First-principles data

When In6 O12 W1 in R$\bar{3}$ is calculated with HSE06, the computed E$_g$ is 3.70 eV.

When Al4 Bi1 In1 Sb4 in Cm is calculated with HSE06, the computed E$_g$ is 1.39 eV.

When Bi1 Mo1 Sb1 in I4/mmm is calculated with N12, the computed E$_g$ is 0.00 eV.

We ran DD-RSH-CAM on c-boron phosphide (-1.2% (111) biaxial strain) and found that its computed E$_g$ is 1.87 eV. Experiment gives unstrained BP (zinc blende, F-43m) a band gap of 2.0 eV.

We ran r²SCAN on Ag3 Au1 Cs1 P2 Rb1 in Cm and found that its computed E$_g$ is 1.14 eV.

When Ca2CN2O in R-3m is calculated with HSE06, the computed E$_g$ is 5.05 eV.

When oxygen (O) in P4$_2$/mnm is calculated with LDA, the computed E$_g$ is 0.78 eV.

We ran HISS on Cs1 H2 Li1 Pd1 in I4mm and found that its computed E$_g$ is 0.64 eV.

When Ga4 N3 P1 in Cm (keeping the Al$_4$N$_3$P lattice) is calculated with HSE06, the computed E$_g$ is 0.79 eV.

When Al9 La1 Sr2 in R$\bar{3}$m (keeping the Ca$_2$LaAl$_9$ lattice) is calculated with SCAN, the computed E$_g$ is 0.00 eV.

We ran HSE06 on Ga2 O6 Sr3 in I4/mmm and found that its computed E$_g$ is 2.87 eV.

When Ca3 F2 Sn1 in Cmcm (+0.8% (001) biaxial strain) is calculated with WC, the computed E$_g$ is 1.03 eV.

We ran HSE06 on Cd1 S6 Sn5 in C2/m (keeping the Pb$_5$CdS$_6$ lattice) and found that its computed E$_g$ is 0.82 eV.

When Mo7Rh in P4/mmm is calculated with HISS, the computed E$_g$ is 0.00 eV.

We ran HISS on C2 Ta2 Ti1 W1 in Pm and found that its computed E$_g$ is 0.00 eV.

We ran BLYP on Ge2 Ni1 Sn1 Sr1 in I4mm and found that its computed E$_g$ is 0.00 eV.

When silver aluminium sulfide (AgAlS$_2$) in R$\bar{3}$m (+2% biaxial strain in (0001), no Poisson relaxation) is calculated with DD-RSH-CAM, the computed E$_g$ is 3.07 eV. Experimentally, unstrained AgAlS2 (chalcopyrite, I-42d) has a band gap of 3.13 eV.

We ran DD-r2SCANH on Cs2BaCaZnSe4 in Cm (+1% biaxial strain in the (010) plane) and found that its computed E$_g$ is 3.45 eV.

We ran HSE06 on Mg4 Ni1 Rh1 in P4/mmm and found that its computed E$_g$ is 0.00 eV.

When F5 Sr1 Ti1 in C2/c (at 1.5 gigapascals) is calculated with HSE06, the computed E$_g$ is 3.23 eV.

When Au1 Cu3 Sb4 Sn4 in P$\bar{4}$3m is calculated with AM05, the computed E$_g$ is 0.00 eV.

We ran HISS on Mg3 Mn1 Se4 in P$\bar{4}$2m and found that its computed E$_g$ is 3.83 eV.

We ran evGW0@r2SCAN on Br2 Cs1 I4 In2 Y1 in P1 (uniaxially strained by -1% along [001]) and found that its computed E$_g$ is 4.06 eV.

We ran vdW-DF-cx on C1 S14 in R$\bar{3}$m (at 1.5 gigapascals) and found that its computed E$_g$ is 2.01 eV.